Computed values

LDA gives Sc2Ni6B (Fm-3m) a density of states within about 0.2 eV of the Fermi level of 0.699 states/eV per atom.